{"compound": "WTiO₄ (tungsten titanium oxide)", "space_group": "Cmmm", "system": "(010) in-plane biaxial strain of -2%", "method": "GGA-PBE", "density of states at the Fermi level [states/eV per atom]": 0.595, "mean in-plane stress, positive in tension [GPa]": -13.56}
{"compound": "Ta-Mo-Hg compound Ta₂MoHg", "space_group": "Fm3̄m", "method": "DFT-LDA", "remark": "doubtful", "density of states at the Fermi level [states/eV per atom]": 0.281, "mean Fermi velocity [10⁵ m/s]": 2.462}
{"compound": "Mn-Co compound MnCo", "space_group": "P4/mmm", "system": "(110) in-plane biaxial strain of -3%", "method": "r²SCAN", "density of states at the Fermi level [states/eV per atom]": 0.968, "mean Fermi velocity [10⁵ m/s]": 3.285, "spin polarisation near the Fermi level [%]": -10.39, "largest spin moment on one atom [μB]": 3.098}
{"compound": "VSiC₂", "space_group": "P6₃mc", "method": "GGA-PBEsol", "density of states at the Fermi level [states/eV per atom]": 0.526}